Computed values

interstitially dissolved C at the [001] symmetric tilt Σ5 (310) boundary in CsCl-type RhAl, one segregated atom for every 0.84 nm² of boundary
functional: DFT-r2SCAN
remark: not checked against measurements
Rice-Wang change in the work of separation per solute atom (negative if embrittling) (solute at its most stable site on either fracture surface): -0.40 eV
change in the work of separation per area (solute at its most stable site on either fracture surface): -0.08 J/m²
free-surface segregation energy from an interstitial site in bulk RhAl (negative if bound) (solute at its most stable site on either fracture surface): -3.37 eV

isolated neutral B–Br atom pair, lowest state found, classical two-body scattering using the repulsive portion of V(R), COM collision energy
functional: scalar-relativistic Hartree-Fock
remark: not checked against measurements
momentum-transfer cross section (at 100 eV): 2.41 Å²
momentum-transfer cross section (at 300 eV): 1.26 Å²
momentum-transfer cross section (at 1000 eV): 0.553 Å²
momentum-transfer cross section (at 3000 eV): 0.221 Å²

amorphous InGaZnO4 (cooled at 270 K/ps), O atom (bonded to 1 Ga and 2 Zn; to 1 Ga and 3 Zn without the defect; 3.72 Å from the defect) at interstitial H (charge -1; as a hydroxyl; nearest metals Zn at 2.1 Å, Ga at 2.3 Å, Ga at 2.5 Å, In at 2.9 Å and In at 3.2 Å)
functional: DFT-r2SCAN
remark: not checked against measurements; a learned potential made the glass; metals trap two of the electrons, and in HSE06 such forms are almost never as stable as charge +1; includes a lasting rearrangement of the glass; without the cell's charged background, about 0.2 eV higher per unit of positive charge; with the core hole its sign may differ
initial-state O 1s binding-energy shift (relative to its element's mean in the defect-free film): -0.78 eV
initial-state O 1s binding-energy shift (relative to the same atom without the defect): -0.10 eV

tetragonal (P4mm) KNbO3(001) sandwiched between short-circuited Au(001) electrodes, 17 cation planes thick, ending in KO, fcc Au strained to fit the film, abrupt single-domain model, planes counted from the interface that the polarization points away from
functional: r2SCAN+rVV10
remark: not checked against measurements
out-of-plane polar cation-anion offset in cation plane 13: 0.08 Å
out-of-plane polar cation-anion offset in cation plane 14: 0.14 Å
out-of-plane polar cation-anion offset in cation plane 15: 0.07 Å
out-of-plane polar cation-anion offset in cation plane 16: 0.15 Å
out-of-plane polar cation-anion offset in cation plane 17: -0.08 Å

zincblende CdS, oxygen on the sulfur site (OS)
functional: DD-RSH-CAM
distance from the O atom to its nearest neighbour, S (charge +2): 1.64 Å
displacement of the O atom from the lattice site (charge +2): 1.36 Å
distance from the O atom to its nearest neighbour, Cd (charge 0): 2.25 Å
displacement of the O atom from the lattice site (charge 0): 0.01 Å

third transition state in the aqueous cleavage of the Ge-O bond of GeF3-OSiH3 (a cluster model of SiGe's oxide) by H2O2 (keeping its O-O bond), 3 further explicit waters, etchant at 1 mol/L, associative path; at this point: H transfer
functional: ωB97M-V/SMD//B3LYP-D4
Ge-O Wiberg bond order (bond to the leaving group): 0.48
intrinsic atomic orbital charge on the central Ge: 1.81 e
intrinsic atomic orbital charge on the leaving O: -0.89 e

isolated neutral V–Lu atom pair, collision: head-on, energy: CM frame, electronic state: lowest found
functional: scalar-relativistic r2SCAN
remark: not checked against measurements; r2SCAN's free V atom has a configuration that isn't the lowest in CCSD(T)
distance of closest approach (at 1 eV): 1.827 Å
distance of closest approach (at 3 eV): 1.693 Å
distance of closest approach (at 10 eV): 1.494 Å
distance of closest approach (at 30 eV): 1.288 Å
distance of closest approach (at 100 eV): 1.040 Å

Chevrel-phase Mo6S8Sn, cell and coordinates from the r²SCAN meta-GGA
functional: DFT-r2SCAN
mean Fermi velocity: 1.79 ×10⁵ m/s